compound & case & method & remark & passivation reaction energy (negative if exothermic) exchanging atoms with Cl2 molecules (Fermi level at mid-gap of amorphous InGaZnO4) [eV] & passivation reaction energy (negative if exothermic) from HCl, releasing 1/2 H2 (Fermi level at mid-gap of amorphous InGaZnO4) [eV] \\
\hline
Cl-decorated O vacancy near the interface of amorphous SiO2 on amorphous InGaZnO4 & d_int = 1.2 Å (in a-InGaZnO4, from interface #2) & DFT-HSE06 & one site in one model; includes a wider rearrangement of the stack; a lower structure may be missing; not checked against measurements & -1.47 & -0.49 \\